With DFT-PBEsol, we obtain for a neutral vacancy on the silver sublattice in sylvanite AuAgTe4 (24-atom supercell) a mean outward displacement of first-shell atoms from the defect site of -0.062 Å and a largest atomic shift in the host crystal of 0.157 Å.

With DFT-PBEsol, we obtain for a neutral mercury-on-cadmium antisite defect in ordered Cd0.25Hg0.75Se0.25Te0.75 [Pmm2] (32-atom supercell) a mean outward displacement of first-shell atoms from the defect site of 0.013 Å and a largest atomic shift in the host crystal of 0.014 Å.